Simulation summary

Q: What does optB88-vdW give for the (100) surface plane of Li2O (space group P4_2/mnm, No. 136) (10.7 Å thick film)?
A: The electron affinity is 0.81 eV.

Task: estimate the r2SCAN result for the (010) surface of LaY3S6 (space group P21/m) (7.9 Å film).
Answer: electron affinity 3.42 eV

Task: estimate the r2SCAN+rVV10+SOC result for the (110) surface plane of CdZnS2 (space group Pmn2_1, No. 31) (6.8 Å thick film).
Answer: electron affinity 3.89 eV

Q: What does HSEsol give for the (010) surface plane of Ca2AlBiO6 (space group P2_1/c, No. 14) (11.1 Å thick film)?
A: The electron affinity is 4.92 eV.

Task: estimate the PBEsol result for the (100) surface plane of CaPdBN (space group P4/nmm, No. 129) (9.3 Å thick film).
Answer: electron affinity 2.86 eV

Task: estimate the HSE06 result for a (110) thin film of MgF2 (thickness ≈ 10 Å, H substituted for the outermost F).
Answer: electron affinity 1.74 eV

Task: estimate the PBEsol result for the (110) surface plane of Cu2CdSiS2Te2 (space group Fmm2, No. 42) (11.5 Å thick film).
Answer: electron affinity 4.19 eV

Task: estimate the PBEsol result for the (11-20) surface of RaCd2As2 (space group P-3m1) (4.5 Å film).
Answer: electron affinity 3.07 eV

Q: What does PBEsol give for the (100) surface plane of MgZn2Te3 (space group I-4m2, No. 119) (8.7 Å thick film)?
A: The electron affinity is 3.45 eV.

Q: What does LAK give for the (010) surface plane of YO2 (space group C2/m, No. 12) (9.3 Å thick film)?
A: The electron affinity is 1.27 eV.

Q: What does r2SCAN+rVV10 give for a 2D sheet of ZrSnPtS6 (space group Cm, No. 8) (1-layer slab)?
A: The electron affinity is 5.20 eV.

Task: estimate the HSEsol+SOC result for the (100) surface plane of Cd2Zn3S3Se2 (space group Imm2, No. 44) (4.0 Å thick film).
Answer: electron affinity 3.30 eV

Q: What does BLYP+D3 give for the (11-20) surface plane of NaLi2LaP2 (space group P-3m1, No. 164) (10.7 Å thick film)?
A: The electron affinity is 2.15 eV.

Task: estimate the r2SCAN result for the (100) surface plane of Cs2HgClBr3 (space group Immm, No. 71) (10.9 Å thick film).
Answer: electron affinity 3.82 eV

Task: estimate the rVV10 result for a 2D sheet of CaCdI4 (space group C2/m, No. 12) (2-layer).
Answer: electron affinity 4.38 eV

Task: estimate the GAM result for a 2D sheet of CdI2.
Answer: electron affinity 3.70 eV

Task: estimate the HSE06 result for the (010) surface plane of Ag2SiTe3 (space group P2_1/c, No. 14) (3.6 Å thick film).
Answer: electron affinity 3.55 eV

Q: What does PBEsol give for the (100) surface of Sr4SbBr5 (space group C2/m) (9.2 Å film)?
A: The electron affinity is 2.14 eV.

Task: estimate the r2SCAN+D3(BJ)-ATM result for the (010) surface plane of Ca4AuAgN2 (space group Amm2, No. 38) (7.0 Å thick film).
Answer: electron affinity 3.09 eV

Task: estimate the HSE06 result for the (11-20) surface plane of HgZnSeTe (space group P3m1, No. 156) (10.7 Å thick film).
Answer: electron affinity 4.09 eV

In experiments on SnS (Pnma), the electron affinity is 3.65 eV (single crystal, 300 K, XPS and IPES).
Task: estimate the r2SCAN result for a 2D sheet of SnS (space group Cmc2_1, No. 36) (1-layer slab).
Answer: electron affinity 3.03 eV

In experiments on V2O5 (Pmmn), the electron affinity is 6.46 eV.
Task: estimate the HSE06+D3(BJ) result for a 2D sheet of V2O5 (space group P2_1/c, No. 14) (2-layer).
Answer: electron affinity 5.92 eV

Task: estimate the vdW-DF-C09 result for the (100) surface plane of KSrBr3 (space group Cmcm, No. 63) (8.8 Å thick film).
Answer: electron affinity 2.30 eV

Task: estimate the r2SCAN+D3(BJ) result for a 2D sheet of Bi2O2BrI (space group P4mm, No. 99) (2-layer) (remark: doubtful).
Answer: electron affinity 4.98 eV

Task: estimate the r2SCAN+D4 result for the (100) surface plane of FrCuO (space group Cmcm, No. 63) (12.2 Å thick film).
Answer: electron affinity 1.29 eV

Q: What does TPSS give for a 2D sheet of HgTeSe2 (space group C2/m, No. 12) (1-layer slab)?
A: The electron affinity is 3.77 eV.

Task: estimate the PBEsol result for the (11-20) surface plane of MgAcReO6 (space group P312, No. 149) (7.9 Å thick film).
Answer: electron affinity 5.24 eV

Task: estimate the HSE06 result for the (010) surface plane of CuVO3 (space group Cm, No. 8) (11.0 Å thick film).
Answer: electron affinity 4.58 eV

Task: estimate the HSE06+D3 result for a 2D sheet of Bi2Sb2S3Te3 (space group P2/m, No. 10) (2-layer).
Answer: electron affinity 4.78 eV

Q: What does vdW-DF-C09 give for a 2D sheet of Hf4PtS10 (space group C2/m, No. 12) (2-layer)?
A: The electron affinity is 5.20 eV.

Q: What does r2SCAN+rVV10 give for a 2D sheet of MnNiS4 (space group C2/m, No. 12) (1-layer slab)?
A: The electron affinity is 5.85 eV.

Q: What does PBEsol give for the (100) surface plane of MgZn4S4Se (space group Imm2, No. 44) (7.7 Å thick film)?
A: The electron affinity is 3.62 eV.